Calculated properties

GW (G0W0@PBEsol) predicts that GaScN2 [P-6m2, #187] has a calculated VBM–CBM gap of 1.20 eV.